* α-aluminum(III) oxide in R-3c, Li(Al), charge -1, spin 1/2, about C1 symmetry, nucleus: Al with 6 O at 1.83 to 1.97 Å, 1.87 Å from the atom with the most spin: r2SCAN on HSE06 geometries (remark: the isotropic part lacks core polarization) isotropic ²⁷Al hyperfine coupling a -22.2 MHz, axial ²⁷Al hyperfine coupling b (A∥ = a + 2b) 0.91 MHz
* wurtzite AlN in P63mc, Ir on Al's site, charge -2, spin 1, about C3v symmetry, nucleus: Al with 4 N at 1.84 to 1.92 Å, 2.76 Å from the atom with the most spin, mean of 3 alike: PBEsol on HSE06 geometries (remark: the isotropic part lacks core polarization) isotropic ²⁷Al hyperfine coupling a 1.60 MHz, axial ²⁷Al hyperfine coupling b (A∥ = a + 2b) 0.66 MHz